Computed values

r2SCAN+U predicts that monoclinic Ba3 Mn1 Mo2 O9 (C2, no. 5) has an elastic constant (C46) of -4.9 GPa. r2SCAN+U predicts that monoclinic As1 Mn1 O6 Pt1 (C2/c, no. 15) has a mean Bader charge (Mn) of 1.89 e, a mean Bader charge (Pt) of 1.70 e, a mean Bader charge (As) of 2.83 e and a mean Bader charge (O) of -1.07 e. HSE gives monoclinic ordered ZnTe0.5Se0.5 (Cm, no. 8) a calculated least direct gap of 2.11 eV, a calculated band gap with spin-orbit coupling of 1.91 eV and a calculated least direct gap with spin-orbit coupling of 1.91 eV. As measured, ZnTe0.5Se0.5 (alloy, F-43m) has a band gap of 2.12 eV. r²SCAN predicts that BaAu6Al (P4/mmm) has a states at Fermi level with spin-orbit coupling of 0.42 per eV per atom.